DFT results

| crystal | symmetry | system | functional | remark | result | measured |
|---|---|---|---|---|---|---|
| cubic ZrN | - | (110) facet, thickness t = 4.8 Å | LDA | - | D(E) averaged from about 0.2 eV below to about 0.2 eV above EF 0.593 states/eV per atom | - |
| InGaN₂ | Cm, monoclinic | - | PBEsol | - | average bond length from Ga to its 4 closest atoms 1.979 Å | - |
| Zn₂SO | P4̄m2, tetragonal | - | MACE-MPA-0 (machine-learned potential) | - | mean atomic volume 15.8 A^3/atom | - |
| WMo₂ | P3̄m1, trigonal | (112̄0) facet, thickness t = 6.7 Å | PET-OMAD-S (machine-learned potential) | - | surface energy 3.23 J/m2 | - |
| rock-salt RbCl | Fm3̄m, cubic | (001) facet, thickness t = 19.6 Å | PBE0@PBE | - | valence band maximum below the vacuum level 7.46 eV | - |
| CaZn₂Si₂ | Imm2, orthorhombic | - | PBE | - | mean atomic volume 18.5 A^3/atom | - |
| Ga₃As₂Sb | Imm2, orthorhombic | - | PBEsol | - | a 4.130 Å; lattice parameter b 12.37 Å; lattice parameter c 5.819 Å; mass per unit volume 5.372 g/cm^3; average nearest-neighbor distance ⟨dNN⟩ 2.490 Å; shortest interatomic distance 2.467 Å | - |
| ZrNb3 | Cmmm | (100) surface, 11.5 Å film | PET-OMAD-S (machine-learned potential) | - | surface energy 2.09 J/m2 | - |
| WMoSTe₃ | C2/m, monoclinic | 2D form, 1-layer-thick film | PBE | doubtful | valence band maximum below the vacuum level 4.56 eV | - |
| InGaP₂ | Pmn2₁, orthorhombic | (100) facet, thickness t = 6.1 Å | PBE | - | surface energy 0.58 J/m2 | - |
| HfGeO₄ | P2/c, monoclinic | (001) facet, thickness t = 9.9 Å | PBE | - | calculated minimum direct energy gap 2.638 eV | - |
| Cs₂ZrPAs | Immm, orthorhombic | - | PET-OMat-S (machine-learned potential) | doubtful: it relaxed to a cell whose proportions differ from the given one's by over 8%; without LO-TO splitting | highest phonon wavenumber at q = 0 (without LO–TO splitting) 261 cm^-1 | - |
| NbMo3S8 | Pmm2 | - | rVV10 | - | D(E) averaged from about 0.4 eV below to about 0.4 eV above EF 0.238 states/eV per atom | - |
| Cs₂O | R3̄m, rhombohedral | (112̄0) facet, thickness t = 8.5 Å | PBE | - | average nearest-neighbor distance ⟨dNN⟩ 2.677 Å; geometric slab thickness excluding atomic radii 6.894 Å; shortest interatomic distance 2.618 Å | - |
| Cd4Hg4SSeTe6 | Pmm2 | - | MACE-MPA-0+D3(BJ) (machine-learned potential) | - | VRH shear modulus G 12.20 GPa; Young's modulus E in the Hill approximation 33.29 GPa; maximum zone-centre vibrational frequency of the computational cell 248.4 cm^-1; mixing enthalpy with respect to Pmm2 Cd₈SSeTe₆ and Pmm2 Hg₈SSeTe₆ 1.958 meV atom⁻¹; Poisson's ratio νH in the Hill approximation 0.364; isotropic aggregate VP 2.925 km/s | - |
| Hf₂TaNb₂C₅ | C2/m, monoclinic | - | PBEsol | - | mean atomic volume 11.4 A^3/atom | - |
| GeSiO4 | Cmmm | B substituting for Si, 1 in 4 | PBE | doubtful: the moment doesn't fit the electron count, so bands are partly filled on this k-mesh | total spin moment per cell 0.648 Bohr magnetons; highest spin magnetic moment among all atomic sites 0.161 Bohr magnetons | - |
| orthorhombic InS | Pnnm | (010) surface, 21.4 Å film | PBEsol0 | - | calculated energy gap 0.00 eV | bulk InS (orthorhombic, Pnnm): band gap = 2.07 eV (4.2 K) |
| YGaAlN₃ | P2₁, monoclinic | (100) facet, thickness t = 5.1 Å | HSE06@PBE | - | electron affinity (EA) 1.71 eV | - |
| Al₁₂As₉Sb₂P | Pm, monoclinic | - | PBE | - | ΔHf -0.43 eV per atom | - |
| ZrNCl | - | Se_Cl center in a sheet, substituted fraction x = 1/8 | PBEsol | doubtful | vacuum work function 6.52 eV | - |
| Sn2PbSi | P21/m | Sb substituting for Pb, 1 in 8 | r2SCAN+SOC | doubtful: it includes the strain energy of another functional's geometry | substitutional energy -0.02 eV | - |
| CuAu-ordered InGaSb₂ | P4̄m2, tetragonal | - | PW91 | doubtful: it includes the strain energy of another functional's geometry | mixing enthalpy with respect to F4̄3m InSb and F4̄3m GaSb 15.44 meV atom⁻¹ | - |
| CuSnO₂ | P4mm, tetragonal | 2D form, 3 layers thick | r2SCAN+D3(BJ) | doubtful | D(E) averaged from about 0.2 eV below to about 0.2 eV above EF 0.224 states/eV per atom | - |